Within DFT (PBEsol), Ta2MoN3 in R32 (ε_[0001] = +1%, uniaxial) is found to have a DOS within ~0.2 eV of EF of 0.388 states/eV per atom, an energy difference ΔE with respect to the unstrained lattice of 2.209 meV per atom and a stress along the uniaxial loading direction (positive for tension) of 6.892 GPa.
AgAuS2 in C2/m was studied in r2SCAN+D3(BJ), where its DOS within ~0.2 eV of EF equals 0.096 states/eV per atom.
Within DFT (r2SCAN), B1 cadmium selenide (+1% equibiaxial strain in (001)) is found to have a DOS within ~0.2 eV of EF of 0.172 states/eV per atom, a mean Fermi velocity ⟨vF⟩ of 3.077 10⁵ m/s, an energy difference ΔE with respect to the unstrained lattice of 1.476 meV per atom and a mean in-plane normal stress in the tension-positive convention of 1.225 GPa.
Within HISS, B2 iron monosilicide ((001)-plane biaxial strain: +3%, cell clamped out of plane) (remark: doubtful) is found to have a DOS within ~0.2 eV of EF of 0.051 states/eV per atom.
WTiSi in Pmmn was studied in HISS+SOC, where its DOS within ~0.2 eV of EF equals 0.312 states/eV per atom.
Within HSE06+D3(BJ), ordered PtS1.5Te0.5 in P3m1 (+1.5% equibiaxial strain in (0001)) is found to have a DOS within ~0.2 eV of EF of 0.134 states/eV per atom, an energy difference ΔE with respect to the unstrained lattice of 5.888 meV per atom and a mean in-plane normal stress in the tension-positive convention of 3.435 GPa.
Within DFT-LDA, CrNi2 in P63/mmc (on the lattice of CrRh2) is found to have a DOS within ~0.2 eV of EF of 1.813 states/eV per atom and a maximum site-projected spin moment of 0.000 μ_B.
Cd5Cu in Pmmm was studied in SG4, where its DOS within ~0.2 eV of EF equals 0.286 states/eV per atom.
GaSb4P2As3 in I-4m2 was studied in SCAN+rVV10, where its DOS within ~0.2 eV of EF equals 0.326 states/eV per atom.
Within DFT (r2SCAN), TaSi2 in Cmcm (on the lattice of HfSi2) is found to have a DOS within ~0.2 eV of EF of 0.398 states/eV per atom.
Within HISS, Mg2YNi2 in I4/mmm is found to have a DOS within ~0.2 eV of EF of 0.430 states/eV per atom.
Within AM05, PtAg in R-3m (lattice parameters set to PtPd values) is found to have a DOS within ~0.2 eV of EF of 0.382 states/eV per atom and a mean Fermi velocity ⟨vF⟩ of 8.540 10⁵ m/s.
VW in P21/m was studied in DFT (PBEsol), where its DOS within ~0.2 eV of EF equals 0.872 states/eV per atom, its mean Fermi velocity ⟨vF⟩ equals 4.436 10⁵ m/s, its direction-averaged Drude plasma frequency equals 6.963 eV, its directionally averaged resistivity–mean free path product equals 6.355 10⁻¹⁶ Ω m² and its total energy with respect to the Cmmm structure equals -2.87 meV per atom.
Ni3FeAl4 in P4/mmm was studied in DFT (r2SCAN), where its DOS within ~0.2 eV of EF equals 0.564 states/eV per atom, its G_Hill equals 76.73 GPa, its VRH-averaged elastic modulus E equals 201.7 GPa, its elastic modulus C11 equals 245.7 GPa, its elastic modulus C12 equals 132.9 GPa and its elastic modulus C13 equals 167.6 GPa.
Within DFT (PBEsol), LaNiO2 in P4/mmm (-0.8% equibiaxial strain in (001)) is found to have a DOS within ~0.2 eV of EF of 0.315 states/eV per atom, a mean Fermi velocity ⟨vF⟩ of 4.931 10⁵ m/s, a maximum site-projected spin moment of 0.090 μ_B, an energy difference ΔE with respect to the unstrained lattice of 2.318 meV per atom, a mean in-plane normal stress in the tension-positive convention of -3.443 GPa and a spin polarisation near the Fermi level of -6.86 %.
ordered Sn0.5Ge2.5C in Cmm2 was studied in WC, where its DOS within ~0.2 eV of EF equals 0.210 states/eV per atom.
TiPtAl5 in P4/mmm was studied in DFT-LDA, where its DOS within ~0.2 eV of EF equals 0.495 states/eV per atom.
Within DFT (PBEsol), Sc3Pd2Al3Si in P-62m is found to have a DOS within ~0.2 eV of EF of 0.430 states/eV per atom, a G_Hill of 59.19 GPa, a VRH-averaged elastic modulus E of 150.6 GPa, an elastic modulus C11 of 195.7 GPa, an elastic modulus C12 of 68.60 GPa and an elastic modulus C13 of 81.00 GPa.
HgBe3Se3Te in P3m1 was studied in hybrid DFT (HSE06), where its DOS within ~0.2 eV of EF equals 0.243 states/eV per atom.
SrPd2Sb in R-3m was studied in hybrid DFT (HSE06), where its DOS within ~0.2 eV of EF equals 0.370 states/eV per atom and its mean Fermi velocity ⟨vF⟩ equals 6.920 10⁵ m/s.
Within HSE12s, SrMgCu2Ag2 in P-3m1 (lattice parameters set to SrMgCu2Zn2 values) is found to have a DOS within ~0.2 eV of EF of 0.310 states/eV per atom.
NiCo2GeSi2 in P4mm (on the lattice of RuCo2GeSi2) was studied in DFT-LDA, where its DOS within ~0.2 eV of EF equals 0.680 states/eV per atom, its maximum site-projected spin moment equals 0.000 μ_B and its spin polarisation near the Fermi level equals -12.22 %.
RePt8 in I4/mmm was studied in DFT (PBEsol), where its DOS within ~0.2 eV of EF equals 1.249 states/eV per atom.
Rh7Ga in Fm-3m (on the lattice of Co7Ga) was studied in MS-B86bl (remark: doubtful), where its DOS within ~0.2 eV of EF equals 0.783 states/eV per atom.
Within DFT (r2SCAN), Ti4In3 in P6/mmm is found to have a DOS within ~0.2 eV of EF of 0.497 states/eV per atom.
Within DFT-LDA, SrAu4ZnIn in I-4m2 is found to have a DOS within ~0.2 eV of EF of 0.368 states/eV per atom.
PdNb2S4Se2 in C2/m (-0.5% uniaxial strain along [010]) was studied in HSE06+D3(BJ), where its DOS within ~0.2 eV of EF equals 0.132 states/eV per atom, its energy difference ΔE with respect to the unstrained lattice equals 0.225 meV per atom and its stress along the uniaxial loading direction (positive for tension) equals -0.840 GPa.
ordered Ta0.5Nb0.5 in Fd-3m was studied in DFT (PBEsol), where its DOS within ~0.2 eV of EF equals 1.371 states/eV per atom, its mean Fermi velocity ⟨vF⟩ equals 5.561 10⁵ m/s, its G_Hill equals 57.37 GPa, its VRH-averaged elastic modulus E equals 156.9 GPa, its elastic modulus C11 equals 288.8 GPa and its elastic modulus C12 equals 151.2 GPa.
PtCu2Al in F-43m was studied in r2SCAN+rVV10, where its DOS within ~0.2 eV of EF equals 0.302 states/eV per atom and its mean Fermi velocity ⟨vF⟩ equals 10.64 10⁵ m/s.
Within SG4, Rb2Cd2H4ClF in I4/mmm is found to have a DOS within ~0.2 eV of EF of 0.070 states/eV per atom.
Hf2Sn2O in P-3m1 was studied in TPSS, where its DOS within ~0.2 eV of EF equals 0.485 states/eV per atom.
Within rMS-RPBEl, Mo2CSi in Pmm2 is found to have a DOS within ~0.2 eV of EF of 0.475 states/eV per atom and a mean Fermi velocity ⟨vF⟩ of 4.071 10⁵ m/s.